Computed values

DFT-r2SCAN predicts that a Si dangling bond (backed by one Ge, one O and one Si) with Sb in place of the Si near the interface of HfO2/SiO2 on Si0.5Ge0.5(001) strained to Si (0.6 Å below interface 1 on the Si0.5Ge0.5 side, top SiO2/Si0.5Ge0.5(001) interface) (remark: one site in one model; not checked against measurements) has a passivation reaction energy (negative if exothermic) exchanging atoms with rhombohedral Sb and Si (Fermi level at mid-gap of Si0.5Ge0.5) of 0.16 eV.

DFT-r2SCAN gives a Si dangling bond (backed by two N and one O) with Sb in place of the Si near the interface of Si2N2O on Si(001) (3.4 Å into the amorphous Si2N2O from interface 2) (remark: one site in one model; not checked against measurements) a passivation reaction energy (negative if exothermic) exchanging atoms with rhombohedral Sb and Si (Fermi level at mid-gap of Si) of 2.60 eV.

DFT-r2SCAN predicts that a Si dangling bond (backed by three O) with Sb in place of the Si near the interface of SiO2 on Si0.75Ge0.25(110) strained to Si (4.3 Å deep in a-SiO2, measured from interface 2) (remark: one site in one model; not checked against measurements) has a passivation reaction energy (negative if exothermic) exchanging atoms with rhombohedral Sb and Si (Fermi level at mid-gap of Si0.75Ge0.25) of 1.65 eV.